Computed values

According to GAM, a Rb_Ba center in Au₂BaCa₂ (Cmc2₁) (1 in 6) (remark: doubtful: it includes the strain energy of another functional's geometry) has a ΔE_sub of 0.77 eV.